First-principles data

r2SCAN meta-GGA predicts that indium gold oxide (InAu₃O₂) [Cmme, #67] has a formation energy per atom of -0.13 eV atom⁻¹.
HSEsol gives cadmium metastannate (CdSnO₃) [C2/m, #12] a calculated VBM–CBM gap of 2.17 eV. In experiments on CdSnO3 (perovskite), the band gap is 3.0 eV.
LDA (VWN) gives TaCo2Ag [P4/mmm] a Fermi velocity averaged over the Fermi surface of 4.163 10⁵ m/s.
GGA-PBE gives PdAg2 [Immm] a distance from silver to the furthest atom in its first coordination sphere of 2.904 Å.
GGA-PBEsol predicts that Al₃As₂Sb [P3m1, #156] (+1.5% biaxial strain in the (10-10) plane) has a softest optical mode frequency at q = 0 (negative if unstable) of 51.67 cm-1.
GGA-PBEsol predicts that titanium molybdenum phosphide (TiMoP) [Pmn2₁, #31] (+1.2% biaxial strain in the (001) plane) has an atomic volume of 14.2 Å3/atom.
GGA-PBEsol predicts that magnesium aluminum arsenide (Mg₁₀AlAs) [Amm2, #38] (-1.2% uniaxial strain along [010]) has a calculated VBM–CBM gap of 0.00 eV.
r²SCAN+rVV10 gives GaAsP₂S₆ [R3, #146] (on the lattice of GaAsP2Se6) a calculated direct gap E_g,dir of 1.264 eV.
GGA-PBEsol gives CdHgTe2 [P4/mmm] an average DOS within approximately ±0.2 eV of the Fermi level of 0.455 states/eV per atom and a Fermi velocity averaged over the Fermi surface of 6.988 10⁵ m/s.
PBE0 predicts that Y2Hf2O5Se2 [I4/mmm] (at 4 GPa) has a calculated VBM–CBM gap of 3.70 eV.
PBE+D3(BJ) gives tetradymite-type Sb2SeTe2 [R-3m] a softest optical mode frequency at q = 0 (negative if unstable) of 49.02 cm-1.
HSE06 hybrid DFT gives SnCd₂SiO₆ [R3, #146] (on the lattice of Mg2SnSiO6) a calculated VBM–CBM gap of 4.32 eV.